LiBaLaTeO6 in F-43m by r2SCAN meta-GGA -> lattice parameter along the a axis 8.000 Å, calculated density 6.574 g cm⁻³, average nearest-neighbor distance 2.117 Å